HfSiO4 (I41/amd), B on Si's site next to F on O's site, charge -1, spin 1/2, about Cs symmetry, nucleus: O with 1 Si at 1.65 Å and 2 Hf at 2.08 to 2.25 Å, 2.85 Å from the atom with the most spin, mean of 2 alike by hybrid DFT (HSE06) (remark: this charge is never the stable one) -> smallest-magnitude principal value of the ¹⁷O hyperfine tensor -42.7 MHz, ¹⁷O A-tensor eigenvalue of intermediate magnitude -42.8 MHz, largest-magnitude principal value of the ¹⁷O hyperfine tensor -62.8 MHz, core contribution to the ¹⁷O Fermi contact term 4.51 MHz